Crystal & Space group & Method & Electron effective mass [m_e] \\
\hline
CdZnTe$_{2}$ & #156 & DFT (PBE) & 0.06 \\
GeBiSb$_{3}$S$_{7}$ & #156 & DFT (LDA) & 0.20 \\